| Formula | Symmetry | System | Functional | Result | expt. |
|---|---|---|---|---|---|
| Ba3Ti2O7 | I4/mmm | no spin | r²SCAN | ρ 6.01 g/cm3; cohesion energy 6.26 eV atom⁻¹ | - |
| BaB3N4H | Pnma | - | r²SCAN | ρ 3.19 g/cm3; energy relative to competing phases 27 meV atom⁻¹; cohesion energy 5.84 eV atom⁻¹ | - |
| garnet-type Na3Fe3Te2O12 | - | - | r2SCAN+U | ρ 4.60 g/cm3; energy relative to competing phases -14 meV atom⁻¹ | - |
| CaLuYO4 | Pnma | - | r²SCAN | ρ 6.45 g/cm3; energy relative to competing phases 30 meV atom⁻¹; cohesion energy 6.78 eV atom⁻¹ | - |
| K2TiS3 | C2/c | - | r2SCAN+rVV10 | ρ 2.37 g/cm3; energy relative to competing phases -36 meV atom⁻¹; cohesion energy 4.27 eV atom⁻¹ | - |
| Ni2AuSn4 | R-3m | - | r²SCAN | ρ 9.51 g/cm3; energy relative to competing phases -8 meV atom⁻¹; cohesion energy 3.86 eV atom⁻¹; electronic DOS g(EF) 0.36 per eV per atom | - |
| Ta3Cr2Si3B | P63/mcm | - | r²SCAN | ρ 10.26 g/cm3; energy relative to competing phases -14 meV atom⁻¹; cohesion energy 6.23 eV atom⁻¹; electronic DOS g(EF) 0.55 per eV per atom | - |
| Fe2Sb | R-3m | - | r²SCAN | ρ 8.10 g/cm3; cohesion energy 3.88 eV atom⁻¹; electronic DOS g(EF) 0.394 per eV per atom | - |
| Cs4NaSnWO3F9 | Pm | - | r²SCAN | ρ 4.96 g/cm3; energy relative to competing phases 14 meV atom⁻¹; cohesion energy 4.52 eV atom⁻¹ | - |
| Y2ThSiON4 | Cmc21 | - | r²SCAN | ρ 6.20 g/cm3; energy relative to competing phases 217 meV atom⁻¹; cohesion energy 6.50 eV atom⁻¹ | - |
| LiSr2IrO6 | P1 | - | r²SCAN | ρ 5.51 g/cm3; energy relative to competing phases 161 meV atom⁻¹; cohesion energy 4.79 eV atom⁻¹ | - |
| ordered CsBa0.5Sr0.5SiTe3 | C2 | - | r²SCAN | ρ 4.08 g/cm3; energy relative to competing phases 8 meV atom⁻¹; cohesion energy 3.49 eV atom⁻¹ | - |
| barium fluoride | P4/nmm | - | r²SCAN | ρ 5.36 g/cm3; energy relative to competing phases 57 meV atom⁻¹; cohesion energy 5.39 eV atom⁻¹ | BaF2 (Fm-3m): cohesive energy 366.7 kcal/mol; BaF2 (fluorite, Fm-3m): density 4.886 g/cm³ (298 K, X-ray density) |
| LiBaCu | P4/nmm | - | r²SCAN | ρ 4.10 g/cm3; energy relative to competing phases 90 meV atom⁻¹; cohesion energy 2.44 eV atom⁻¹; electronic DOS g(EF) 0.53 per eV per atom | - |
| LiHg2Cd8MoS12 | P1 | - | r2SCAN+rVV10 | ρ 5.07 g/cm3; energy relative to competing phases 137 meV atom⁻¹; cohesion energy 3.00 eV atom⁻¹ | - |
| Co2WN3 | Cm | - | r²SCAN | ρ 8.37 g/cm3; energy relative to competing phases 150 meV atom⁻¹; cohesion energy 5.39 eV atom⁻¹; electronic DOS g(EF) 0.14 per eV per atom | - |
| Hf4Te3 | I4/mmm | - | r2SCAN+rVV10 | ρ 11.10 g/cm3; cohesion energy 5.49 eV atom⁻¹; electronic DOS g(EF) 0.668 per eV per atom | - |
| diamond (carbon) | - | - | r2SCAN+rVV10 | ρ 3.54 g/cm3; cohesion energy 7.64 eV atom⁻¹ | density 3.52 g/cm³ (diamond, CVD), cohesive energy 712 kJ/mol (diamond) |
| CuBe2GaTe4 | I-4 | - | r²SCAN | ρ 5.51 g/cm3; energy relative to competing phases 14 meV atom⁻¹; cohesion energy 3.32 eV atom⁻¹ | - |
| Ti2Ta2AlC3 | R-3m | - | r²SCAN | ρ 8.85 g/cm3; energy relative to competing phases 4 meV atom⁻¹; cohesion energy 7.29 eV atom⁻¹; electronic DOS g(EF) 0.24 per eV per atom | - |
| Cs2Rb2CaIn2As4 | Pccm | - | r2SCAN+rVV10 | ρ 4.22 g/cm3; cohesion energy 2.80 eV atom⁻¹ | - |
| MgCu3 | R-3m | - | r²SCAN | ρ 6.59 g/cm3; cohesion energy 3.41 eV atom⁻¹; electronic DOS g(EF) 0.313 per eV per atom | - |
| Y3Ni8 | Im-3m | - | r²SCAN | ρ 7.39 g/cm3; energy relative to competing phases 39 meV atom⁻¹; cohesion energy 4.82 eV atom⁻¹; electronic DOS g(EF) 0.90 per eV per atom | - |
| Ti6CoSi2 | P-62m | - | r2SCAN+rVV10 | ρ 4.92 g/cm3; energy relative to competing phases 24 meV atom⁻¹; cohesion energy 5.46 eV atom⁻¹; electronic DOS g(EF) 0.57 per eV per atom | - |